Simulation summary

* Rb2LiMoF6 (rubidium lithium molybdenum fluoride) in Fm-3m, No. 225: r2SCAN+U shifted to the HSE06 gap refractive index at long wavelengths 1.57, electronic permittivity 2.48, refractive index at 589 nm 1.59, Abbe number 64, onset of direct absorption at 1 per μm 4.64 eV, computed onset above band gap 0.16 eV
* KSbCl4 in C2/c, No. 15: r2SCAN+rVV10 shifted to the HSE06 gap refractive index at long wavelengths 1.90, electronic permittivity 3.59, refractive index at 589 nm 1.96, birefringence at long wavelengths 0.168, birefringence at 589 nm 0.202, Abbe number 19
* Ca4Ta2O9 in P63/m: r2SCAN shifted to the HSE06 gap refractive index at long wavelengths 1.88, electronic permittivity 3.53, refractive index at 589 nm 1.91, birefringence at long wavelengths 0.103, birefringence at 589 nm 0.110, Abbe number 43
* SrPo(BO3)2 in R-3, No. 148: r2SCAN shifted to the HSE06 gap refractive index at long wavelengths 1.91, electronic permittivity 3.65, refractive index at 589 nm 1.96, birefringence at long wavelengths 0.097, birefringence at 589 nm 0.111, Abbe number 28
* KNaTl2Br8 (potassium sodium thallium bromide) in I-4, No. 82: r2SCAN+rVV10 shifted to the HSE06 gap refractive index at long wavelengths 2.00, electronic permittivity 4.00, refractive index at 589 nm 2.15, birefringence at long wavelengths 0.077, birefringence at 589 nm 0.106, onset of direct absorption at 1 per μm 2.55 eV
* C7H6CdN4S2 in P21/c: r2SCAN+rVV10 shifted to the HSE06 gap refractive index at long wavelengths 1.84, electronic permittivity 3.38, refractive index at 589 nm 1.89, birefringence at long wavelengths 0.195, birefringence at 589 nm 0.213, Abbe number 22
* K2Tc3Se6 (potassium technetium selenide) in C2/c, No. 15: r2SCAN shifted to the HSE06 gap refractive index at long wavelengths 3.07, electronic permittivity 9.40, refractive index at 589 nm 3.91, birefringence at long wavelengths 0.125, birefringence at 589 nm 0.502, onset of direct absorption at 1 per μm 1.79 eV
* InGaAl2Br8 in P-3m1: r2SCAN+rVV10 shifted to the HSE06 gap refractive index at long wavelengths 1.82, electronic permittivity 3.32, refractive index at 589 nm 1.88, birefringence at long wavelengths 0.073, birefringence at 589 nm 0.084, Abbe number 19